amorphous In-Ga-Zn oxide (In:Ga:Zn = 10:1:1), In atom (bonded to 6 O at 2.13 to 2.29 Å), defect-free, quenched sample 2 / r2SCAN (remark: such values missed their lab check, which had only other elements; a learned potential made the glass) / quadrupole coupling C_Q of ¹¹⁵In: 151 MHz / field-gradient asymmetry η: 0.31
gas-phase reaction NH3 → NH2 + H / a collision-limit estimate on ωB97M(2)//PBE0-D3(BJ) (remark: not checked against measurements) / log10 of an upper bound on the high-pressure rate constant in s⁻¹ (200 °C): -32.9 / log10 of an upper bound on the high-pressure rate constant in s⁻¹ (300 °C): -24.2 / log10 of an upper bound on the high-pressure rate constant in s⁻¹ (400 °C): -18.1